DFT results

| Crystal | Space group | Functional | Result |
|---|---|---|---|
| Nb$_2$Rh$_9$Zn | P4/mmm | r2SCAN | resistivity–mean free path product along the worst axis 15.6 ×10⁻¹⁶ Ω m² |
| Y$_2$ScRu$_3$ | Cmmm | r2SCAN | resistivity–mean free path product along the worst axis 9.30 ×10⁻¹⁶ Ω m² |
| MnIn$_2$SbO$_8$ | Cmmm | r2SCAN+U | resistivity–mean free path product along the worst axis 328 ×10⁻¹⁶ Ω m²; charge-current spin polarization P$_j$ 97 % |
| Ca2PdPt3 | R-3m | r2SCAN | resistivity–mean free path product along the worst axis 14.5 ×10⁻¹⁶ Ω m² |
| Y$_2$Ni$_3$ZnGa$_4$ | P-4m2 | r2SCAN | resistivity–mean free path product along the worst axis 27.6 ×10⁻¹⁶ Ω m² |
| Eu$_5$Pb$_3$ | I4/mcm | r2SCAN | resistivity–mean free path product along the worst axis 107 ×10⁻¹⁶ Ω m² |
| Mg$_2$ZnIn$_2$ | Amm2 | r2SCAN | resistivity–mean free path product along the worst axis 10.4 ×10⁻¹⁶ Ω m² |
| Y2Au7Al12 | P-3 | r2SCAN | resistivity–mean free path product along the worst axis 26.3 ×10⁻¹⁶ Ω m² |
| NbGe2 | Fddd | r2SCAN | resistivity–mean free path product along the worst axis 31.1 ×10⁻¹⁶ Ω m² |
| Y6Ag2Ge | P-62m | r2SCAN | resistivity–mean free path product along the worst axis 56.8 ×10⁻¹⁶ Ω m²; charge-current spin polarization P$_j$ 11 % |
| ScZrAu$_2$ | Pm | r2SCAN | resistivity–mean free path product along the worst axis 39.2 ×10⁻¹⁶ Ω m² |
| orthorhombic AuTa3N | Cmcm, No. 63 | r2SCAN | resistivity–mean free path product along the worst axis 23.9 ×10⁻¹⁶ Ω m² |
| HfPo | P6$_3$/mmc | r2SCAN | resistivity–mean free path product along the worst axis 33.4 ×10⁻¹⁶ Ω m² |
| Sc$_6$NS$_5$ | C2/m | r2SCAN | resistivity–mean free path product along the worst axis 21.0 ×10⁻¹⁶ Ω m² |
| Sc$_3$S$_4$ | C2/m | r2SCAN | resistivity–mean free path product along the worst axis 33.1 ×10⁻¹⁶ Ω m² |
| AuSnSe$_2$ | R-3m | r2SCAN | resistivity–mean free path product along the worst axis 20.4 ×10⁻¹⁶ Ω m² |